Simulation summary

[SevenNet-0 (machine-learned potential)] Ti2Ta3 (space group #12): G_VRH = 12.90 GPa, E_Hill = 37.64 GPa, Poisson's ratio (Voigt–Reuss–Hill average) = 0.459, polycrystalline longitudinal sound velocity = 3.793 km s⁻¹, polycrystalline shear wave velocity = 1.042 km s⁻¹, θ_D from the mean sound velocity = 135.4 K